CaTi2O4 (space group Cmcm), Bi substitutional on Ca (Bi_Ca), substitution level 1/6 by LDA → electronic density of states near the Fermi level (within about 0.4 eV) 0.452 states/eV per atom
LaGa3 (space group C2/m), (010) surface, 10.6 Å film by HSEsol → electronic density of states near the Fermi level (within about 0.2 eV) 0.305 states/eV per atom
Mg4Sc4CoNi (space group Cmmm) by r2SCAN (remark: doubtful) → largest atomic spin magnetic moment 1.468 Bohr magnetons, ΔE_mix vs. I4/mmm Mg2Sc2Co and I4/mmm Mg2Sc2Ni 12.11 meV/atom
rhombohedral lanthanum gallate, Ag substitutional on Ga (Ag_Ga), substitution level 1/8 by PBEsol → total spin magnetic moment of the cell 2 Bohr magnetons, largest atomic spin magnetic moment 0.733 Bohr magnetons
Ni6AuAg3In2 (space group P3m1), neutral Au interstitial, 36-atom cell, from the pure elements by LDA (remark: doubtful: it includes the strain energy of another functional's geometry) → E_form -1.19 eV
(1 1 0) Hf5Rh4Cu surface (space group P4/mmm), 9.2 Å slab by HSE06 (remark: doubtful: it includes the strain energy of another functional's geometry) → surface energy σ 1.54 J/m²
rubidium hexabromotellurate (space group I4/m) by HSE06 → ΔH_f -1.17 eV/atom
(1 1 0) ordered In0.5Ga0.5As0.5Sb0.5 surface (space group P4mm), 13.4 Å slab by HSE06 → computed band gap E_g 0.00 eV
InGeTe3 (space group P-31m), two-dimensional crystal, 1-layer by HSE12 → conduction-band effective mass 0.41 mₑ
Fe5Co3PtNi (space group P4mm) by HSE06 (remark: doubtful: it includes the strain energy of another functional's geometry) → ΔH_f -0.39 eV/atom
InSnSe3 (space group P-31m), two-dimensional crystal, 2L by HSE06+D3 → energy of cleavage 0.19 J/m²
tantalum arsenide (space group I41md), Pt substitutional on Ta (Pt_Ta), substitution level 1/18 by PBEsol → substitution energy 2.64 eV